[PBEsol + Kubo-Greenwood] cubic AlRu (Pm-3m, No. 221), Pt randomly substituted for Ru, 11.8 defects per 100 lattice sites, i.e. 24% of the Ru sublattice, static lattice, directionally averaged: ρ_res = 14.0 μΩ cm, residual electrical resistivity normalized by defect concentration = 1.2 μΩ cm per % of sites